DFT results

Compound	Space group	Theory	Mean atomic volume [Å³/atom]
LiTaN2 (lithium tantalum nitride)	R-3m	r2SCAN+rVV10	10.3